## Mg$_{4}$La$_{2}$PtAg (space group Amm2)
N12 results
enthalpy of formation: -0.4 eV/atom

## InAl$_{3}$S$_{4}$ (space group P6$_{3}$mc)
MACE-MPA-0+D3(BJ) (machine-learned potential) results
enthalpy of formation: -0.8 eV/atom

## CuCd$_{2}$InSe$_{4}$ (space group I$\bar{4}$2m)
DFT (PBEsol) results
enthalpy of formation: -0.5 eV/atom

## Sb$_{2}$O$_{5}$ (space group C2/c)
MACE-MPA-0 (machine-learned potential) results
enthalpy of formation: -1.4 eV/atom
measured: formation enthalpy = -230 kcal/mol, or -1.42 eV/atom (298 K)

## In$_{6}$WO$_{12}$ (space group R$\bar{3}$)
DFT (PBEsol) results
enthalpy of formation: -1.8 eV/atom

## Ru$_{3}$Te$_{2}$ (space group R32)
SCAN results
enthalpy of formation: 0.3 eV/atom

## AgAuO$_{2}$ (space group Cmcm)
DFT (PBEsol) results
remark: doubtful
enthalpy of formation: 0.1 eV/atom

## HfTaSe$_{3}$Te (space group P3m1)
DFT-LDA results
enthalpy of formation: -0.9 eV/atom

## Ir$_{5}$Al$_{7}$ (space group P3m1)
AM05 results
remark: doubtful: it includes the strain energy of another functional's geometry
enthalpy of formation: -0.4 eV/atom

## Ti$_{2}$FePd$_{9}$ (space group P4/mmm)
PET-OMat-S (machine-learned potential) results
enthalpy of formation: -0.5 eV/atom

## InGaAs$_{2}$ (space group P3m1)
MACE-MPA-0 (machine-learned potential) results
enthalpy of formation: -0.3 eV/atom

## Y3TaS7 (space group Cmcm)
DFT (PBEsol) results
enthalpy of formation: -1.7 eV/atom

## MnFe$_{2}$Si (space group Pm$\bar{3}$m)
DFT (PBEsol) results
remark: not the ground state
enthalpy of formation: -0.3 eV/atom

## LiHg$_{2}$GaTe$_{4}$ (space group I$\bar{4}$2m)
r2SCAN meta-GGA results
enthalpy of formation: -0.5 eV/atom

## Sr$_{3}$Bi$_{2}$ (space group R$\bar{3}$)
DFT-LDA results
remark: doubtful: it includes the strain energy of another functional's geometry
enthalpy of formation: -1.0 eV/atom

## K2LaReN4 (space group I-4)
PET-OMat-S (machine-learned potential) results
remark: doubtful: it relaxed to a cell whose proportions differ from the given one's by over 8%
enthalpy of formation: -0.7 eV/atom

## BaZnGa$_{2}$In (space group I$\bar{4}$m2)
DFT (PBEsol) results
enthalpy of formation: -0.4 eV/atom

## Cu2AgAsSeS3 (space group Cm)
DFT (PBEsol) results
enthalpy of formation: -0.2 eV/atom

## LaLuAl$_{2}$O$_{6}$ (space group P4/mmm)
OFR2 results
enthalpy of formation: -3.3 eV/atom

## LiZr$_{4}$In (space group Cmmm)
r2SCAN meta-GGA results
enthalpy of formation: -0.1 eV/atom

## Sn$_{2}$HfF$_{8}$ (space group C2/m)
rev-vdW-DF2 results
enthalpy of formation: -3.1 eV/atom

## Ta$_{2}$Nb$_{2}$CN (space group P3m1)
HSE06 hybrid DFT results
remark: doubtful: it includes the strain energy of another functional's geometry
enthalpy of formation: -0.9 eV/atom

## Hf$_{3}$Co$_{4}$Al (space group R$\bar{3}$m)
r2SCAN meta-GGA results
enthalpy of formation: -0.5 eV/atom

## Ag$_{2}$ZnSiTe$_{4}$ (space group I$\bar{4}$)
r2SCAN meta-GGA results
enthalpy of formation: -0.2 eV/atom

## Fe$_{6}$PtPdIr$_{2}$ (space group P4mm)
HSE06 hybrid DFT results
remark: not the ground state; doubtful: it relaxed to a cell whose proportions differ from the given one's by over 8%
enthalpy of formation: -0.3 eV/atom

## PbZnSSe (space group Cm)
MACE-MPA-0 (machine-learned potential) results
enthalpy of formation: -0.5 eV/atom

## Ta$_{2}$Nb$_{4}$As$_{3}$N$_{3}$ (space group Cm)
PET-OMAD-S (machine-learned potential) results
enthalpy of formation: -0.7 eV/atom

## IrRu$_{7}$ (space group Fm$\bar{3}$m)
SevenNet-0 (machine-learned potential) results
enthalpy of formation: 0.0 eV/atom

## TaMo3S7Se (space group Cm)
optB88-vdW results
remark: doubtful: it includes the strain energy of another functional's geometry
enthalpy of formation: -1.1 eV/atom

## SmLa2O4Cl (space group P4/mmm)
SevenNet-l3i5 (machine-learned potential) results
enthalpy of formation: -3.3 eV/atom

## BaSrSnS$_{4}$ (space group I4mm)
SevenNet-l3i5 (machine-learned potential) results
enthalpy of formation: -1.3 eV/atom

## FePbTeO$_{6}$ (space group P312)
DFT (PBEsol) results
enthalpy of formation: -1.2 eV/atom